Computed values

With r2SCAN+rVV10, we obtain for trigonal MgSn2Te3 (P-3m1, trigonal) a B_0 of 48 GPa.
With r2SCAN+rVV10, we obtain for hexagonal KZnAs (P63/mmc, hexagonal) a B_0 of 38 GPa.